DFT results

At the DFT-HSE06 level, Rb2MnI4 (I4/mmm) (remark: not the ground state) shows a largest on-site spin moment of 4.537 μB.
At the DFT-HSE06 level, In3GaAs3Sb (Amm2) shows a conduction-band effective mass of 0.02 mₑ.
According to DFT-r2SCAN, Na2TlPO4 (I-42m) has a calculated smallest direct gap of 4.016 eV.
At the rVV10 level, C22H12S2 (P21) shows a conduction-band effective mass of 1.90 mₑ.
According to r2SCAN+rVV10, Cd2NiC10N4O8H14Cl4 (P-1) has a heat of formation of -0.7 eV atom⁻¹.
According to DFT (LDA), HfIr6Ge6 (P6/mmm) (remark: doubtful: it includes the strain energy of another functional's geometry) has a heat of formation of -0.3 eV atom⁻¹.
According to rev-vdW-DF2, HfVSe2Te2 (P-3m1) has a heat of formation of -0.7 eV atom⁻¹.
At the DFT-r2SCAN level, BeSiSb2 (Aem2) shows a conduction-band effective mass of 0.25 mₑ.